Task: estimate the GGA-PBEsol result for KYO2 [#194].
Answer: E_f -2.87 eV/atom

Task: estimate the LDA+SOC result for Hf3SSe4Te [#156] (+1% strain along the [11-20] axis, no transverse cell relaxation).
Answer: average DOS within approximately ±0.2 eV of the Fermi level 0.190 states/eV per atom

Q: What does SevenNet-l3i5 (machine-learned potential) give for ordered Mg0.25Hg0.75S0.5Te0.5 [#6] (biaxially strained by +1.6% in the (001) plane, cell otherwise fixed)?
A: The total energy per atom referenced to zero strain is 4.136 meV/atom and the average in-plane stress (tensile positive) is 1.287 GPa.

Task: estimate the GGA-PBEsol result for ZnNiGaAl [#99].
Answer: E_f -0.20 eV/atom

Task: estimate the r²SCAN+D3(BJ) result for Ca3Zn [#187] (remark: doubtful).
Answer: mean Fermi velocity ⟨v_F⟩ 3.000 10⁵ m/s

Task: estimate the GGA-PBEsol result for Zr3Ti3Ge2As [P-62m].
Answer: B_0 146 GPa

Q: What does GGA-PBEsol give for LaLuSbTe [R3m] (remark: without LO-TO splitting)?
A: The maximum zone-center phonon frequency (no LO-TO splitting) is 157 cm⁻¹.

Q: What does GGA-PBEsol give for K2MgZnAu2Se4 [C222]?
A: The E_f is -0.77 eV/atom.

Task: estimate the PBEsol+D4 result for Cs3SO4F [#215] (remark: without LO-TO splitting).
Answer: maximum zone-center phonon frequency (no LO-TO splitting) 1060 cm⁻¹

Q: What does PET-OMAD-S (machine-learned potential) give for Sn3Ge4C [#156] (uniaxial strain ∥ [0001]: -1%)?
A: The cell volume per atom is 23.6 Å^3/atom.

Task: estimate the r²SCAN result for MnIn2S2Se2 [P1].
Answer: magnetic moment per atom 0.71 μ_B/atom

Q: What does AM05 give for ordered Hf0.5Zr0.5TiNbN3 [#38] (remark: doubtful: it includes the strain energy of another functional's geometry)?
A: The mixing enthalpy with respect to I4mm ZrTiNbN3 and I4mm HfTiNbN3 is 1.758 meV/atom.

Task: estimate the GGA-PBEsol result for TiCoIrAl [#47].
Answer: cell volume per atom 13.2 Å^3/atom

Q: What does BEEF-vdW give for Ru2InSn [#123]?
A: The average DOS within approximately ±0.2 eV of the Fermi level is 0.497 states/eV per atom.

Task: estimate the GLLB-SC result for AuBiS2 [#166] (+0.75% biaxial strain parallel to (0001)).
Answer: calculated band-gap energy 1.78 eV

Task: estimate the PET-OMat-S (machine-learned potential) result for Zr5Cd [#65].
Answer: Hill shear modulus 29.32 GPa, E_Hill 78.48 GPa, polycrystalline Poisson's ratio ν (Hill average) 0.338, polycrystalline longitudinal sound velocity 4.157 km/s, aggregate shear-wave velocity V_S 2.056 km/s and θ_D from the mean sound velocity 242.7 K

Q: What does HSE give for Ga7P4As3 [R3m] (remark: doubtful: it includes the strain energy of another functional's geometry)?
A: The E_f is -0.49 eV/atom.

Q: What does r²SCAN give for ordered Ta0.5Nb0.5W3 [#123] (remark: doubtful: the k-mesh, or the interpolation on it, may be too coarse)?
A: The average DOS within approximately ±0.2 eV of the Fermi level is 0.356 states/eV per atom.

Q: What does r²SCAN+D3(BJ) give for Rb2LiMoF6 [#225]?
A: The E_f is -2.98 eV/atom.

Q: What does PET-MAD-S 1.6 (machine-learned potential) give for β-beryllium oxide (+2% strain along the [110] axis, no transverse cell relaxation)?
A: The min. optical phonon freq. at Γ (imag. as negative) is 184.1 cm⁻¹.

Task: estimate the SCAN+rVV10 result for Te4AsP3Se2 [#8].
Answer: cell volume per atom 25.6 Å^3/atom

Q: What does r²SCAN+SOC give for Ba2IrZnN [P4/mmm] (+2% uniaxial strain along [110])?
A: The cell volume per atom is 25.6 Å^3/atom.

Q: What does HISS give for Na2HgSiSe4 [#121]?
A: The calculated min. direct gap is 2.533 eV.

Task: estimate the GW (G0W0@HSE06) result for MgSc2GeO6 [#146] (cell parameters taken from MgSc2SnO6).
Answer: calculated band-gap energy 6.49 eV